First-principles data

HSE predicts that In6N5As (P31m) has a calculated band-gap energy of 0.38 eV.
r²SCAN predicts that YNiAuZn (No. 160) (using the YNiCuZn cell parameters) has a mean NN distance of 2.564 angstrom and a mean distance d_avg of the 10 nearest atoms from the Au site of 2.745 angstrom.